According to r2SCAN+rVV10, LiOsWO6 in P42nm has a crystallographic density Dx of 8.19 g/cm3, a formation energy with respect to competing phases of 34 meV atom⁻¹ and an atomization energy per atom of 5.84 eV/atom.

At the r2SCAN+rVV10 level, Cs2CuAcCl6 in Fm-3m shows a shear modulus of 7 GPa and a modulus of elasticity of 19.6 GPa.

At the DFT (PBE) level, V2B2As in P6_3/mmc shows an atomic volume of 11 Å^3/atom.

According to r2SCAN meta-GGA, CeFeSiH in P4/nmm has a ΔEf of -0.6 eV/atom.

At the r2SCAN meta-GGA level, NbSb in Cmcm shows an atomic volume of 23 Å^3/atom.

According to r2SCAN+rVV10, EuMgPBr in P6_3mc has a ΔEf of -1.5 eV/atom.

At the HSE06 hybrid DFT level, ordered Rb0.2Li0.8Cl in I-4 shows a calculated direct band gap of 6.71 eV, a crystallographic density Dx of 2.00 g/cm3 and a formation energy with respect to competing phases of 42 meV atom⁻¹.

According to DFT (PBE), NbMoB2 in Amm2 has a net magnetic moment μ of 0.0 Bohr magnetons per atom.

At the HSE06 hybrid DFT level, YBiOSe2 in P-3m1 shows a calculated Eg of 2.0 eV.

According to r2SCAN+U, Al5CrO6(OH)6 in Cm has a shear modulus of 73 GPa and a modulus of elasticity of 180 GPa.

At the DFT (PBE) level, Ta4SnTe in Pmma shows an atomic volume of 20 Å^3/atom.

According to r2SCAN+rVV10, Gd(OH)3 in P2_1 has a calculated direct band gap of 5.16 eV.